single Ir adatom at an A step (with a square microfacet) of Co(0001) by RPBE -> distance to the closest Co atom at the foot of the step 2.44 Å, q_Bader at the step foot -0.55 e, absolute Hirshfeld spin moment at the foot of the step 1.17 Bohr magnetons
single Co adatom on bare CoSi2(111), ending in a Si-Co-Si trilayer by r2SCAN+rVV10 -> shortest adatom–Co bond length at the saddle point of the hop with the lowest activation energy 2.25 Å, saddle-point height over the outermost atom of the clean surface, lowest-energy hopping path 1.42 Å, Bader charge in the transition state (TS) of the easiest hop 0.24 e, adatom local spin magnetic moment, magnitude, by Hirshfeld analysis at the saddle of the minimum-barrier hop 2.05 Bohr magnetons
Cu adatom on a pseudomorphic monolayer of Co on Cu(100) by PBEsol (remark: the added element's arrangement is assumed) -> nearest-neighbor Co distance at the lowest-energy site 2.38 Å, elevation above the unadsorbed surface's outermost atom at the energetically lowest site 1.48 Å, net Bader charge at the lowest-energy adsorption site -0.09 e, absolute value of the Hirshfeld-projected spin moment on the adatom, most stable site 0.10 Bohr magnetons
adsorbed Co monomer on Ru(0001) with a quarter monolayer of Co alloyed into the top layer by PBEsol (remark: the added element's arrangement is assumed) -> nearest-neighbor Co distance at the lowest-energy site 2.21 Å, elevation above the unadsorbed surface's outermost atom at the energetically lowest site 1.55 Å, net Bader charge at the lowest-energy adsorption site 0.10 e, absolute value of the Hirshfeld-projected spin moment on the adatom, most stable site 1.90 Bohr magnetons
individual Al ad-atom on Al(111) whose topmost layer has one in four atoms replaced by Co by PBEsol (remark: the adatom is partly embedded, or the surface buckles under it; the clean slab's structure differs between functionals; the added element's arrangement is assumed) -> nearest-neighbor Co distance at the lowest-energy site 2.43 Å, elevation above the unadsorbed surface's outermost atom at the energetically lowest site 0.34 Å, net Bader charge at the lowest-energy adsorption site 0.36 e, absolute value of the Hirshfeld-projected spin moment on the adatom, most stable site 0.00 Bohr magnetons